DFT results

When ScIn2YN4 (space group Pmm2) is calculated with SOGGA, the mean electron effective mass is 0.24 m_e.
When CuAuAl2Te4 (space group I-4) (at 2 GPa) is calculated with MVS, the mean electron effective mass is 0.40 m_e.
When Cs₂NiBrCl₅ (space group I4mm, no. 107) (-1.2% biaxial strain in the (001) plane) is calculated with DFT-HSE06, the mean electron effective mass is 1.16 m_e.
We ran DFT-PBEsol on A-La₂O₃ (-2% uniaxial strain along [11-20]) (remark: doubtful) and found that its mean electron effective mass is 1.32 m_e.
When orthorhombic MgSiN₂ (space group Pna2₁, no. 33) is calculated with mBJ, the mean electron effective mass is 0.39 m_e.
When Cs₆TeSO₈F₂ (space group F4̄3m, no. 216) (-1.5% biaxial strain in the (111) plane) is calculated with DFT-r2SCAN, the mean electron effective mass is 0.88 m_e.
When 3R-MoSe₂ is calculated with vdW-DF-cx, the mean electron effective mass is 0.61 m_e. In the lab, MoSe2 (P63/mmc) shows an electron mass of 0.8 m_e (monolayer).
We ran SCAN on BaCu₂TiS₄ (space group I222, no. 23) (at 1.5 GPa) and found that its mean electron effective mass is 0.86 m_e.